Nb2Ta [No. 12], +1% uniaxial strain parallel to [100]
functional: MS1
D(E) averaged from about 0.2 eV below to about 0.2 eV above EF: 1.415 states/eV per atom
Fermi velocity averaged over the Fermi surface: 4.756 10⁵ m/s
strain energy per atom: 0.680 meV atom⁻¹
uniaxial stress (tension positive): 1.175 GPa

Fe4HfSi3 [No. 123], biaxially strained by -2% in the (001) plane
functional: HSE06
remark: without LO-TO splitting
maximum zone-center phonon frequency (no LO-TO splitting): 472 cm^-1